First-principles data

| formula | method | remark | activation energy (Ea) relative to the adsorbed reactant state [eV] |
|---|---|---|---|
| the reaction cyclo[C(CCH2)CHCH(O)CHCHCH]* → cyclo[C(CCH)CHCH(O)CHCHCH]* + H* on Mo(111) | optB88-vdW//rev-vdW-DF2 | the same calculation in rev-vdW-DF2 missed its lab check | 0.56 |